Calculated properties

Q: What does DFT-PBEsol give for a rutile TiO2 supercell (8 formula units) containing 1 interstitial H plus 1 Lu substituting for Ti (most stable configuration found, cell and ions fully relaxed, P1 symmetry, ideal rutile axes (a ≤ b)) (remark: the same calculation in PBEsol on the r2SCAN+rVV10 structure missed its lab check)?
A: The high-frequency dielectric constant along a is 6.27, the high-frequency dielectric constant along b is 6.32 and the optical-frequency dielectric constant for E ∥ c is 7.15.

Task: estimate the DFT (LDA) result for Be-doped rock-salt MgO (1 Be replacing Mg in 16 formula units) ((111) film clamped to the lattice of TiN, space group Cm, pseudocubic axes a ≤ b ≤ c) (remark: the same calculation in PBEsol on the r2SCAN+rVV10 structure missed its lab check).
Answer: high-frequency dielectric constant along a 3.14, high-frequency dielectric constant along b 3.14 and optical-frequency dielectric constant for E ∥ c 3.14

Task: estimate the PBEsol on r2SCAN+rVV10 geometries result for perovskite-phase CaTiO3 with La occupying 2 of the Ca sites and Sc occupying 2 of the Ti sites in 8 formula units (one special quasirandom structure, stress-free, space group P1, pseudo-cubic axes ordered a ≤ b ≤ c) (remark: this method missed its lab check).
Answer: high-frequency dielectric constant along a 5.74, high-frequency dielectric constant along b 5.67 and optical-frequency dielectric constant for E ∥ c 5.63

Task: estimate the r2SCAN+rVV10 result for PbTiO3 perovskite (P4mm, stress-free, axes apc ≤ bpc ≤ cpc) (remark: not checked against measurements; functionals give different forms of the perovskite cell; from finite fields, so perhaps 2-3% low).
Answer: high-frequency dielectric constant along a 6.48, high-frequency dielectric constant along b 6.48 and optical-frequency dielectric constant for E ∥ c 6.08

Task: estimate the DFT-PBEsol result for rutile TiO2 with 2 Ti replaced by Al and 1 oxygen vacancy in a supercell of 8 formula units (lowest-energy configuration in the search, zero-stress geometry, symmetry Cm, a ≤ b along the parent rutile axes) (remark: the same calculation in PBEsol on the r2SCAN+rVV10 structure missed its lab check; a lower form of the rutile cell exists).
Answer: high-frequency dielectric constant along a 5.51, high-frequency dielectric constant along b 5.51 and optical-frequency dielectric constant for E ∥ c 6.46

Task: estimate the DFT-PBEsol result for Ruddlesden-Popper Ca2TiO4 ((001) film at 0% biaxial strain, space group Pbca, the ideal Ruddlesden-Popper cell's axes a ≤ b) (remark: the same calculation in PBEsol on the r2SCAN+rVV10 structure missed its lab check).
Answer: high-frequency dielectric constant along a 5.13, high-frequency dielectric constant along b 5.13 and optical-frequency dielectric constant for E ∥ c 4.80

Q: What does DFT (LDA) give for a rutile-based superlattice of TiO2 and ZrO2 layered parallel to the (001) plane (1 and 3 cation planes in turn, stress-free, space group Cmmm, the ideal rutile cell's axes a ≤ b) (remark: the same calculation in PBEsol on the r2SCAN+rVV10 structure missed its lab check)?
A: The high-frequency dielectric constant along a is 5.50, the high-frequency dielectric constant along b is 5.50 and the optical-frequency dielectric constant for E ∥ c is 6.20.

Task: estimate the DFT-PBEsol result for anatase TiO2 with 1 Hf for Ti in 8 formula units ((001) film at 0% biaxial strain, space group P-42m, the ideal anatase cell's axes a ≤ b) (remark: the same calculation in PBEsol on the r2SCAN+rVV10 structure missed its lab check).
Answer: high-frequency dielectric constant along a 6.49, high-frequency dielectric constant along b 6.49 and optical-frequency dielectric constant for E ∥ c 5.90

Q: What does DFT (LDA) give for SrTiO3 perovskite ((111) film clamped to the lattice of SrRuO3, space group C2/c, pseudocubic axes a ≤ b ≤ c) (remark: the same calculation in PBEsol on the r2SCAN+rVV10 structure missed its lab check; its symmetry isn't settled)?
A: The high-frequency dielectric constant along a is 6.36, the high-frequency dielectric constant along b is 6.34 and the optical-frequency dielectric constant for E ∥ c is 6.34.

Task: estimate the PBEsol on r2SCAN+rVV10 geometries result for rutile TiO2 with 2 Ti replaced by Sc and 1 oxygen vacancy in a supercell of 8 formula units (lowest-energy configuration found, (101) film coherently strained to MoO2, space group P1, ideal rutile axes) (remark: this method missed its lab check).
Answer: high-frequency dielectric constant along a 5.49, high-frequency dielectric constant along b 5.75 and optical-frequency dielectric constant for E ∥ c 6.40

Task: estimate the DFT (LDA) result for rutile TiO2 with 2 Ti replaced by Ga and 1 oxygen vacancy in a supercell of 8 formula units (pseudomorphic (110) film on IrO2, lowest-energy arrangement identified, space group P1, parent rutile axes, a ≤ b) (remark: the same calculation in PBEsol on the r2SCAN+rVV10 structure missed its lab check; for one orientation of the dopants).
Answer: high-frequency dielectric constant along a 6.10, high-frequency dielectric constant along b 6.33 and optical-frequency dielectric constant for E ∥ c 7.01

Q: What does DFT (LDA) give for perovskite SrTiO3 with 2 substitutional Y_Sr and 1 V_Sr in 4 formula units (cell relaxed to zero stress, most favorable configuration found, in space group Pm, pseudocubic coordinate system with a ≤ b ≤ c) (remark: the same calculation in PBEsol on the r2SCAN+rVV10 structure missed its lab check)?
A: The high-frequency dielectric constant along a is 5.84, the high-frequency dielectric constant along b is 5.97 and the optical-frequency dielectric constant for E ∥ c is 6.18.

Task: estimate the DFT (LDA) result for RP Ba3Zr2O7 ((001) film at 0% biaxial strain, space group Cmcm, the ideal Ruddlesden-Popper cell's axes a ≤ b) (remark: the same calculation in PBEsol on the r2SCAN+rVV10 structure missed its lab check; functionals give different space groups).
Answer: high-frequency dielectric constant along a 4.67, high-frequency dielectric constant along b 4.67 and optical-frequency dielectric constant for E ∥ c 4.73

Task: estimate the PBEsol on r2SCAN+rVV10 geometries result for BaTiO3 (perovskite, 8 f.u. cell, 7 Ca in place of Ba) (one quasi-random supercell, stress: none, space group: Pm, pseudocubic axes: a ≤ b ≤ c) (remark: this method missed its lab check).
Answer: high-frequency dielectric constant along a 6.06, high-frequency dielectric constant along b 5.71 and optical-frequency dielectric constant for E ∥ c 5.79

Task: estimate the PBEsol on r2SCAN+rVV10 geometries result for a rutile TiO2 supercell (8 formula units) containing 1 interstitial H plus 1 Al substituting for Ti (pseudomorphic (110) film on IrO2, lowest-energy arrangement identified, space group P1, parent rutile axes, a ≤ b) (remark: this method missed its lab check).
Answer: high-frequency dielectric constant along a 6.53, high-frequency dielectric constant along b 6.63 and optical-frequency dielectric constant for E ∥ c 6.88

Q: What does PBEsol on r2SCAN+rVV10 geometries give for rutile TiO2 with 2 Sc for Ti and 2 interstitial Li in 8 formula units (lowest arrangement found, stress-free, space group C2, the ideal rutile cell's axes a ≤ b) (remark: this method missed its lab check)?
A: The high-frequency dielectric constant along a is 5.69, the high-frequency dielectric constant along b is 5.84 and the optical-frequency dielectric constant for E ∥ c is 6.59.

Task: estimate the DFT-PBEsol result for (Mg, Ta) co-doped BaTiO3 perovskite (1 Mg and 2 Ta on Ti sites per 8 f.u.) (lowest-energy configuration found, zero stress, space group Cm, pseudocubic axes with a ≤ b ≤ c) (remark: the same calculation in PBEsol on the r2SCAN+rVV10 structure missed its lab check).
Answer: high-frequency dielectric constant along a 5.51, high-frequency dielectric constant along b 5.51 and optical-frequency dielectric constant for E ∥ c 5.51

Task: estimate the PBEsol on r2SCAN+rVV10 geometries result for CaZrO3 perovskite (biaxially strained (111) film, ε = -2%, space group P21/c, pseudo-cubic frame with a ≤ b ≤ c) (remark: this method missed its lab check).
Answer: high-frequency dielectric constant along a 4.62, high-frequency dielectric constant along b 4.72 and optical-frequency dielectric constant for E ∥ c 4.72

Q: What does PBEsol on r2SCAN+rVV10 geometries give for anatase TiO2 co-doped with 1 Ga on Ti and 1 Cl on O sites per 16 formula units (lowest-energy configuration found, zero stress, space group P1, axes of the ideal anatase cell with a ≤ b) (remark: this method missed its lab check)?
A: The high-frequency dielectric constant along a is 6.64, the high-frequency dielectric constant along b is 6.56 and the optical-frequency dielectric constant for E ∥ c is 6.08.

Q: What does DFT-PBEsol give for rutile TiO2 with 4 Ti replaced by In and 4 by Sb in a supercell of 8 formula units (stress-free P-421m cell, most stable ordering found, in the frame of the ideal rutile cell with a ≤ b) (remark: the same calculation in PBEsol on the r2SCAN+rVV10 structure missed its lab check; the gap is narrow, which makes responses unsure)?
A: The high-frequency dielectric constant along a is 4.78, the high-frequency dielectric constant along b is 4.78 and the optical-frequency dielectric constant for E ∥ c is 5.01.

Task: estimate the PBEsol on r2SCAN+rVV10 geometries result for a (111) superlattice of perovskite SrTiO3 and LaAlO3 (3 and 1 cation planes in turn, stress-free, space group P1, pseudocubic axes a ≤ b ≤ c) (remark: this method missed its lab check).
Answer: high-frequency dielectric constant along a 5.66, high-frequency dielectric constant along b 5.68 and optical-frequency dielectric constant for E ∥ c 5.69

Q: What does PBEsol on r2SCAN+rVV10 geometries give for perovskite CaTiO3 with 1 Zr for Ti in 8 formula units (stress-free, space group P1, pseudocubic axes a ≤ b ≤ c) (remark: this method missed its lab check)?
A: The high-frequency dielectric constant along a is 5.91, the high-frequency dielectric constant along b is 5.92 and the optical-frequency dielectric constant for E ∥ c is 5.88.

Task: estimate the DFT-PBEsol result for Lu-doped anatase TiO2 with 2 Lu substituting for Ti and 1 oxygen vacancy per 12 formula units (lowest-energy configuration found, zero stress, space group P1, axes of the ideal anatase cell with a ≤ b) (remark: the same calculation in PBEsol on the r2SCAN+rVV10 structure missed its lab check).
Answer: high-frequency dielectric constant along a 5.80, high-frequency dielectric constant along b 5.24 and optical-frequency dielectric constant for E ∥ c 5.33

Q: What does PBEsol on r2SCAN+rVV10 geometries give for rutile TiO2 with 2 Ti replaced by La and 1 oxygen vacancy in a supercell of 8 formula units (most stable arrangement found, (110)-oriented film, 0% in-plane biaxial strain, P1 symmetry, axes of the ideal rutile cell, a ≤ b) (remark: this method missed its lab check; the rutile cell is partly reconstructed; for one orientation of the dopants)?
A: The high-frequency dielectric constant along a is 4.95, the high-frequency dielectric constant along b is 5.05 and the optical-frequency dielectric constant for E ∥ c is 5.43.

Task: estimate the DFT-PBEsol result for rutile TiO2 with 2 Ti replaced by Y and 1 oxygen vacancy in a supercell of 8 formula units (Imm2 symmetry, lowest in energy of the configurations tested, relaxed at zero stress, axes as in ideal rutile (a ≤ b)) (remark: the same calculation in PBEsol on the r2SCAN+rVV10 structure missed its lab check).
Answer: high-frequency dielectric constant along a 5.31, high-frequency dielectric constant along b 5.31 and optical-frequency dielectric constant for E ∥ c 5.90

Task: estimate the DFT (LDA) result for the anatase polymorph of TiO2 with 2 Ga and 1 Mo incorporated substitutionally at Ti sites for every 16 formula units (space group P-4m2, lowest-energy configuration sampled, fully relaxed at zero pressure, a ≤ b in the parent anatase frame) (remark: the same calculation in PBEsol on the r2SCAN+rVV10 structure missed its lab check).
Answer: high-frequency dielectric constant along a 6.56, high-frequency dielectric constant along b 6.56 and optical-frequency dielectric constant for E ∥ c 6.06

Q: What does DFT (LDA) give for RP-phase Sr2TiO4 with 1 Hf_Ti per 4 f.u. (fully relaxed, space group P4/m, axes of the ideal Ruddlesden-Popper cell with a ≤ b) (remark: the same calculation in PBEsol on the r2SCAN+rVV10 structure missed its lab check)?
A: The high-frequency dielectric constant along a is 4.85, the high-frequency dielectric constant along b is 4.85 and the optical-frequency dielectric constant for E ∥ c is 4.68.

Q: What does PBEsol on r2SCAN+rVV10 geometries give for C-substituted rutile TiO2 (1 C_Ti per 8-f.u. cell) (stress-free, space group Cm, the ideal rutile cell's axes a ≤ b) (remark: this method missed its lab check)?
A: The high-frequency dielectric constant along a is 5.91, the high-frequency dielectric constant along b is 6.09 and the optical-frequency dielectric constant for E ∥ c is 7.41.

Task: estimate the DFT (LDA) result for (Zn, Nb) co-doped SrTiO3 perovskite (1 Zn and 2 Nb on Ti sites per 8 f.u.) (stress-free P4 cell, most stable ordering found, pseudocubic frame with a ≤ b ≤ c) (remark: the same calculation in PBEsol on the r2SCAN+rVV10 structure missed its lab check; functionals give different space groups).
Answer: high-frequency dielectric constant along a 5.84, high-frequency dielectric constant along b 5.84 and optical-frequency dielectric constant for E ∥ c 5.75

Q: What does DFT (LDA) give for a rutile-based superlattice of TiO2 and SnO2 layered parallel to the (110) plane (alternating 2 and 1 cation layers, zero stress, space group P2/m, ideal rutile axes with a ≤ b) (remark: the same calculation in PBEsol on the r2SCAN+rVV10 structure missed its lab check; the rutile cell can't hold a distortion that may lower it)?
A: The high-frequency dielectric constant along a is 5.70, the high-frequency dielectric constant along b is 5.64 and the optical-frequency dielectric constant for E ∥ c is 7.00.

Task: estimate the DFT-PBEsol result for the anatase polymorph of TiO2 with 2 Y and 1 W incorporated substitutionally at Ti sites for every 8 formula units (lowest-energy configuration found, zero stress, space group P1, axes of the ideal anatase cell with a ≤ b) (remark: the same calculation in PBEsol on the r2SCAN+rVV10 structure missed its lab check; the anatase cell is partly reconstructed).
Answer: high-frequency dielectric constant along a 5.45, high-frequency dielectric constant along b 5.66 and optical-frequency dielectric constant for E ∥ c 5.00

Q: What does DFT (LDA) give for Hf-substituted rutile TiO2 (1 Hf_Ti per 8-f.u. cell) ((101) film commensurately strained to IrO2, P-1 symmetry, axes in the ideal rutile setting) (remark: the same calculation in PBEsol on the r2SCAN+rVV10 structure missed its lab check; for one orientation of the dopants)?
A: The high-frequency dielectric constant along a is 7.21, the high-frequency dielectric constant along b is 6.92 and the optical-frequency dielectric constant for E ∥ c is 8.20.